r²SCAN+rVV10 gives an α-In2Se3-type monolayer of Ga2Se3 (at -1% biaxial strain, uniform polarization reversal at fixed lattice, starting with the fourfold metal below and sixfold above, s is the path length over all atoms) (remark: not checked against measurements) an energy relative to the start at s = 2.23 Å of 53.3 meV per 5-atom cell.